Calculated properties

DD-PBE0 on HSE06 geometries predicts that substitutional Te on the O site (TeO) in baddeleyite-type HfO$_2$ (charge -1, spin 1/2, on the O site with 3 Hf at a mean 2.08 Å, about C1 symmetry, nucleus: Te with 4 Hf at 2.58 to 2.91 Å and 4 O at 2.68 to 2.95 Å, part of the defect, 2.58 Å from the atom with the most spin) (remark: the isotropic part lacks core polarization) has an isotropic ¹²⁵Te hyperfine coupling a of 82.3 MHz and an axial ¹²⁵Te hyperfine coupling b (A∥ = a + 2b) of 4.73 MHz. HSE06 hybrid DFT gives substitutional Te on the O site (TeO) in bixbyite In$_2$O$_3$ (charge +1, spin 1/2, about C1 symmetry, nucleus: Te with 1 O at 2.25 Å and 4 In at 2.55 to 3.06 Å, part of the defect and with the most spin) (remark: this charge is never the stable one; the isotropic part lacks core polarization; in a test radical the isotropic part was over 25% off the all-electron value) an isotropic ¹²⁵Te hyperfine coupling a of -1703 MHz and an axial ¹²⁵Te hyperfine coupling b (A∥ = a + 2b) of -403 MHz.